Computed values

formula; case; theory; remark; s-channel spin population in the atom's projector augmented-wave sphere [electrons]; p contribution to the atom's net spin in its projector augmented-wave (PAW) sphere [electrons]; d-orbital spin population in the atom's PAW sphere [electrons]
amorphous InGaZnO₄ with a low mass density of 4.75 g cm⁻³; "In atom (neighbours O at 2.10, 2.20, 2.21 and 2.22 Å; nearest metal Ga at 3.07 Å; 3.54 Å from the defect) with the most spin in its sphere at interstitial H (charge 0; as a hydroxyl; nearest metals Ga at 2.4 Å, Zn at 2.6 Å, In at 2.7 Å, Ga at 3.2 Å and Zn at 3.2 Å)"; LAK on r2SCAN geometries; "a learned potential made the glass; it may ionize in a larger cell"; 0.196; 0.091; -0.007